Calculated properties

## TlTcO3 [Pm-3m]
r2SCAN meta-GGA results
largest site-resolved magnetic moment: 0.88 μ_B
saturation magnetic polarisation J<sub>s</sub>: 0.00 T
modulus of the electron spin polarization P(E<sub>F</sub>): 0.00 %
ferromagnetic stabilization energy relative to the lowest competing magnetic order: -60 meV per magnetic atom

## Y3InS6 [R3]
AMSET without the carriers' screening of phonons (r²SCAN's bands fitted to HSE06's, with spin-orbit coupling) results
electron mobility at 600 K (AMSET): 4 cm²/(V s)
maximum n-type power factor at 600 K (AMSET): 5.6 μW/(cm K²)
AMSET-predicted Seebeck coefficient α at 600 K for 10¹⁹ cm⁻³ electron doping: -482 μV/K
ZT at optimal n-type doping (T = 600 K, assumed κ<sub>L</sub>): 0.29
AMSET electron mobility along the second-best axis at 600 K: 4 cm²/(V s)
intrinsic electron–polar-phonon scattering rate at 600 K: 423.2 per ps

## monoclinic Sb<sub>2</sub>AsS<sub>2</sub> [C2/m], gap: HSE06, wavelength: 589, thickness: 500
r²SCAN+rVV10 with independent particles and HSE06's gap results
difference in optical absorption threshold between polarizations: 0.67 eV
α(589 nm): 17.42 per μm
theoretical maximum solar cell efficiency for a film 500 nm thick: 16.6 %
independent-particle electronic dielectric constant: 14.39

## (110)-oriented orthorhombic yttrium rhodium germanide YRh<sub>4</sub>Ge<sub>2</sub> surface [Pnma]
r2SCAN meta-GGA results
γ<sub>surf</sub>: 1.75 J/m²

## Ga3VO7 [R3m]
r2SCAN meta-GGA results
modulus of rigidity (G): 58 GPa
elastic modulus: 155 GPa

## Y2S3 [R-3c]
r2SCAN meta-GGA results
r2SCAN Boltzmann-transport lattice thermal conductivity κ<sub>l</sub> along the best-conducting direction at 300 K: 6.62 W m⁻¹ K⁻¹

## orthorhombic InS [Pnnm]
HSE06+D3 results
magnetization M: 0.00 μ_B/atom

## orthorhombic magnesium antimonide MgSb<sub>2</sub> [Immm]
r²SCAN+rVV10 results
bulk modulus B: 57 GPa

## Cd4ZnS5 [I-4], temperature: 300
Boltzmann equation in PET-MAD, on a structure that the potential relaxed and DFT didn't results
relative coherence contribution to the lattice thermal conductivity at 300 K (BTE, machine-learned potential): 1.45 %
4-phonon scattering normalised by total scattering for heat-transporting modes at 300 K (phonon Boltzmann equation, MLFF): 24.1 %
phonon MFP at 50% of cumulative κ<sub>L</sub> at 300 K from the Boltzmann transport equation with an MLIP: 169.3 nm
lattice thermal conductivity along the a axis at 300 K from the Boltzmann transport equation with a machine learning interatomic potential: 7.98 W m⁻¹ K⁻¹
lattice thermal conductivity along the b axis at 300 K from the Boltzmann transport equation with a machine-learning potential: 7.98 W m⁻¹ K⁻¹
κ<sub>L</sub> along c at 300 K (MLIP-BTE): 7.57 W m⁻¹ K⁻¹

## chalcopyrite MgSnAs<sub>2</sub> [I-42d]
r2SCAN meta-GGA results
bulk modulus B: 53 GPa

## hexagonal Ba<sub>3</sub>Te<sub>2</sub>O<sub>9</sub> [P6<sub>3</sub>/mmc]
r²SCAN+rVV10 results
density: 6.39 g/cc
E<sub>hull</sub> (compound itself excluded from the hull): -29 meV/atom
cohesive energy of the solid: 4.90 eV/atom

## monoclinic YFeSbO<sub>6</sub> [C2]
r2SCAN meta-GGA results
bulk modulus B: 152 GPa

## orthorhombic titanium niobium boride Ti<sub>2</sub>Nb<sub>3</sub>B<sub>6</sub> [Cmmm]
r2SCAN meta-GGA results
r2SCAN resistivity of a square wire of width 8 nm at 300 K, including any spin-orbit correction: 25.1 micro-ohm cm
Drude relaxation time at 300 K (r2SCAN, with any spin-orbit correction): 31.1 fs
electrical resistivity due to phonon scattering at 77 K in the Ziman approximation, using r2SCAN with any correction for spin-orbit interaction: 0.60 micro-ohm cm
r2SCAN plasma energy including any spin-orbit correction: 3.64 eV
phonon-limited TCR at 300 K (r2SCAN, including any SOC correction): 0.489 % per K
maximum-to-minimum directional resistivity ratio from r2SCAN with any spin-orbit coupling correction: 2.17

## cubic scandium indium oxide Sc<sub>3</sub>In<sub>5</sub>O<sub>12</sub> [Ia-3d]
r2SCAN meta-GGA results
heat of formation: -2.31 eV/atom

## (110)-oriented cubic Zn<sub>4</sub>OS<sub>3</sub> surface [P-43m]
r2SCAN meta-GGA results
γ<sub>surf</sub>: 0.50 J/m²

## Y4O4S3 [Amm2]
Boltzmann equation in r²SCAN results
r2SCAN BTE coherent share of κ<sub>lat</sub> at 300 K: 3.76 %
max-to-min anisotropy ratio of the phonon thermal conductivity at 300 K from r²SCAN BTE calculations: 2.51
lattice thermal conductivity along the least conductive direction at 300 K (BTE, r2SCAN): 3.82 W m⁻¹ K⁻¹
mean phonon Γ/ω at 300 K (r2SCAN BTE): 1.44 %
lattice thermal conductivity (κ<sub>xx</sub> + κ<sub>yy</sub> + κ<sub>zz</sub>)/3 at 300 K in r2SCAN: 7 W m⁻¹ K⁻¹

## (100)-oriented orthorhombic ZnAlAsS surface [Pmn2<sub>1</sub>]
r2SCAN meta-GGA results
γ<sub>surf</sub>: 0.67 J/m²

## Ag4Au3 [Immm]
revTPSS results
computed VBM–CBM gap: 0.00 eV

## tetragonal ZnSiBi<sub>2</sub> [I-42d]
r²SCAN+rVV10 results
modulus of rigidity (G): 25 GPa
elastic modulus: 64 GPa

## orthorhombic BaAu<sub>2</sub>SiSe<sub>4</sub> [C222<sub>1</sub>]
HSE06 hybrid DFT results
computed direct band gap: 1.91 eV

## Fe2P-type Ni<sub>2</sub>P
r2SCAN meta-GGA results
bulk modulus B: 209 GPa

## Hf<sub>2</sub>SnC MAX phase
r2SCAN meta-GGA results
heat of formation: -0.84 eV/atom

## Ag2Al2SeS3 [C2]
B3LYP results
magnetization M: 0.00 μ_B/atom

## Mg2VO3 [P-3m1]
Boltzmann equation in the hybrid HSE06 results
coherence fraction κ<sub>C</sub>/κ<sub>L</sub> at 300 K (HSE06, BTE): 0.82 %
mode-averaged relative phonon linewidth ⟨Γ/ω⟩ (HSE06 + BTE, 300 K): 0.64 %

## cubic Th-Mg-Al compound ThMg<sub>16</sub>Al<sub>12</sub> [I-43m]
r2SCAN meta-GGA results
mean atomic volume: 20.0 Å3/atom

## cubic gadolinium rhodium telluride GdRhTe [F-43m]
r²SCAN, at 300 K with vibrations results
r2SCAN volume at 300 K including vibrational effects: 23.61 Å3/atom

## tetragonal strontium manganese ruthenium oxide Sr<sub>2</sub>MnRuO<sub>6</sub> [I4/m]
PBEsol+DMFT at 600 K results
remark: sensitive to the assumed scattering
DMFT power factor in the paramagnetic state at 600 K: 3.4 μW/(cm K²)

## Ca3AlN3 [P21/c]
r2SCAN meta-GGA results
Debye-averaged speed of sound: 4.60 km s⁻¹
longitudinal sound velocity along the fastest direction: 8.05 km s⁻¹
slowest speed of sound in any crystal direction: 3.30 km s⁻¹
acoustic impedance Z (polycrystal): 23.2 MRayl
Cahill–Watson–Pohl κ<sub>L</sub>,min at T = 300 K: 1.19 W m⁻¹ K⁻¹

## Co7Ni2 [P-31m]
phonons alone in PBEsol, with the spins held in order, at 300 K results
phonon-limited electron mean free path at 300 K: 68.2 nm
ρ<sub>ph</sub>(300 K): 2.14 micro-ohm cm

## monoclinic Cs<sub>2</sub>Na<sub>2</sub>B<sub>10</sub>O<sub>17</sub> [C2/c]
HSE06 hybrid DFT results
computed VBM–CBM gap: 6.46 eV

## CrB-type YGe [Cmcm]
r2SCAN meta-GGA results
mean atomic volume: 22.7 Å3/atom

## tetragonal La-Zn-Al compound LaZn<sub>9</sub>Al<sub>2</sub> [I4<sub>1</sub>/amd]
DFT-LDA results
density: 7.04 g/cc
E<sub>hull</sub> (compound itself excluded from the hull): 24 meV/atom
total DOS at the Fermi energy: 0.22 per eV per atom